Computed values

According to PBEsol on r2SCAN+rVV10 geometries, a perovskite SrTiO3/CaZrO3 (111) superlattice (3 and 1 cation planes in turn, stress-free, space group R3, pseudocubic axes a ≤ b ≤ c) (remark: not checked against measurements) has an average Born effective charge of Ti along the a axis of 6.53 e, an average Ti Born charge Z* parallel to b of 6.53 e, a Born effective charge along c averaged over all Ti ions of 6.54 e, an average Born effective charge of Zr along the a axis of 6.47 e, an average Zr Born charge Z* parallel to b of 6.47 e and a Born effective charge along c averaged over all Zr ions of 6.48 e.
At the r2SCAN level, an In atom (neighbours O at 2.10, 2.13, 2.18, 2.25 and 2.30 Å; H at 2.05 Å; nearest metal Zn at 2.72 Å; 2.05 Å from the defect) at interstitial H (charge 0; as H on metal; nearest metals Zn at 1.8 Å, In at 2.0 Å, Zn at 2.8 Å, Zn at 2.9 Å and Zn at 3.0 Å) in amorphous In-Zn oxide (In:Zn = 1:5) (remark: a learned potential made the glass; the structure isn't a minimum in HSE06; this form is never the stable one in HSE06) shows a site-projected s spin magnetisation (PAW sphere) of -0.007 electrons, a p-projected spin density integrated over the atomic PAW sphere of 0.012 electrons and a n_d↑ − n_d↓ in the atom's PAW sphere of 0.016 electrons.